Zn2HgSeTe2 (space group Cm) by r2SCAN => lowest optical phonon at the zone centre (negative if imaginary) 30.80 cm⁻¹